Computed values

Compound; Space group; System; Functional; Heat of formation [eV per atom]; experiment
Th3Te; No. 57; ISPIN = 1; r2SCAN meta-GGA; -0.52; -
Hf5In12Sc13CsSe36; No. 10; -; r2SCAN+rVV10; -1.43; -
SiBCP; Pmn21; -; r2SCAN+rVV10; -0.33; -
InMn2N; No. 63; -; r2SCAN meta-GGA; -0.31; -
GeSbTe; No. 44; -; r2SCAN+rVV10; 0.00; -
Ba2P; No. 225; -; r2SCAN+rVV10; -1.04; -
NaCaSb; Pnma; -; r2SCAN+rVV10; -0.96; -
W3Rh2O12; No. 35; -; r2SCAN meta-GGA; -1.79; -
TiGe23N32; No. 12; -; r2SCANh; -0.12; -
AlZnCuK2Te4; No. 23; -; r2SCAN+rVV10; -0.75; -
SnIn2Rh2; No. 164; -; r2SCAN meta-GGA; -0.48; -
CuNi2Si; No. 139; -; r2SCAN meta-GGA; -0.34; -
LaCaSi2Te6; No. 146; -; r2SCAN+rVV10; -0.78; -
V3Al3O8; No. 160; -; r2SCAN meta-GGA; -2.91; -
Be3Cu28Ge5; No. 8; -; r2SCAN meta-GGA; 0.02; -
Sc3S4; No. 166; -; r2SCAN+rVV10; -2.12; -
Ag3B5O9; No. 19; -; r2SCAN meta-GGA; -1.96; -
OsMg2Si; No. 194; -; r2SCAN meta-GGA; -0.27; -
GeAs (germanium arsenide); No. 15; -; r2SCANh; -0.04; -
FePrSi; No. 129; ISPIN = 1; r2SCAN meta-GGA; -0.41; -
NiYSi; No. 109; -; GGA-PBEsol; -0.85; -
LaO(NO3) (lanthanum oxynitrate); No. 155; -; r2SCAN meta-GGA; -1.80; -
Ca4SiTe2; I-42d; -; r2SCAN+rVV10; -1.28; -
rock-salt SrS; Fm-3m; -; r2SCAN+rVV10; -2.49; formation enthalpy -108.1 kcal/mol (NaCl type)